Te vacancy in Y2TeSe2 (Immm) was studied in r2SCAN+rVV10 with HSE06 band edges (remark: further charges may be stable), where its double donor level (2+/+) above E_v equals 1.48 eV and its double donor level (2+/+) below E_c equals 0.66 eV.

A Cu-on-Mg antisite in CuMg2InS4 (No. 121) was studied in r2SCAN with HSE06 band edges (remark: further charges may be stable), where its N_unpaired (q = 0) equals 1 and its N_unpaired (q = -1) equals 0.00.

the SrNi2F6 (11-20) surface (No. 162) (top layer 2 F, then F, from the bulk band edges) was studied in r2SCAN+U, where its E_vac − E_CBM equals 2.70 eV.

Within r2SCAN+rVV10, a neutral W vacancy in 3R-WSe2 (W-rich regime) is found to have a formation energy without structural relaxation of 5.65 eV and a change in total magnetization of 0.0 μB.